First-principles data

A recoiling W atom in WS2 (2H polytype, bonded to 6 S, 150-atom cell at 0 K, at r2SCAN+rVV10's lattice, kicked along [1 -0.71 -0.29 -0.73], 24° from pointing at a bonded neighbour, on a line that passes 1.0 Å from the S atom 2.2 Å ahead, one trajectory after a recoil of 18.8 eV) was studied in r2SCAN (remark: not checked against measurements), where its trajectory's peak potential energy above that of the defect-free crystal equals 15.98 eV.
Within r²SCAN molecular dynamics, the tungsten recoil atom in WSe2 (tungsten diselenide) (2H stacking, CN = 6 (Se), 150-atom cell, 0 K, cell parameters from r2SCAN+rVV10, launched in the [1 -0.71 -0.29 -0.73] direction, 24° off the nearest bond, miss distance 1.0 Å from the Se atom 2.3 Å in front, one MD trajectory, 27.1 eV PKA) is found to have an E_pot(t = 1062.2 fs) − E_pot(perfect crystal) of 12.70 eV.